Crystal, Space group, Case, Functional, Remark, Surface energy γ [J m-2], measured
platinum disulphide, No. 227, "(001) facet, 10.0 Å thick", TPSS, doubtful: it includes the strain energy of another functional's geometry, 0.80, -
AgCu, R-3m, "(11-20) surface, 5.5 Å film", vdW-DF-cx, -, 1.63, -
TiO2, Pnma, "(001) surface, 9.0 Å film", WC, doubtful: it includes the strain energy of another functional's geometry, 0.81, "TiO2 (rutile, P42/mnm): mean surface energy = 2.2 J/m² (surface enthalpy)"
Cu3Au-type ZrPt3, -, "(111) facet, 4.6 Å thick", r2SCAN+D3(BJ), -, 2.29, -
BaPd2Al, No. 59, "(010) facet, 10.4 Å thick", DFT (PBEsol), -, 1.11, -
BaCuGe3, I4mm, "(100) surface, 4.5 Å film", PET-OMat-S (machine-learned potential), -, 0.53, -
K2HgCl4, No. 12, "(001) facet, 20.6 Å thick", HSE06 hybrid DFT, -, 0.10, -
TiNbSb, No. 129, "(001) facet, 17.6 Å thick", vdW-DF3-opt2, doubtful: it includes the strain energy of another functional's geometry, 2.92, -
Nb2PtAl3, No. 194, "(10-10) facet, 9.0 Å thick", DFT (PBEsol), -, 2.14, -
Nb2VAu2, No. 139, "(001) facet, 7.6 Å thick", DFT (PBEsol), -, 1.72, -
CsNaHgF6, No. 149, "(11-20) facet, 5.9 Å thick", SevenNet-l3i5 (machine-learned potential), -, 0.22, -
Sr3InAlSi2, No. 44, "(010) facet, 11.9 Å thick", DFT-LDA, doubtful: it includes the strain energy of another functional's geometry, 1.05, -
MgGa2SiN4, No. 121, "(100) facet, 9.1 Å thick", r2SCAN meta-GGA, -, 3.50, -
trigonal Na3InCl6, -, "(0001) facet, 6.2 Å thick", DFT-LDA, doubtful: it includes the strain energy of another functional's geometry, 0.23, -
Co5Si, No. 123, "(101) facet, 5.0 Å thick", DFT (PBEsol), -, 2.67, -
RbAgC2, No. 123, "(110) facet, 18.9 Å thick", MS-PBEl, doubtful: it includes the strain energy of another functional's geometry, 0.11, -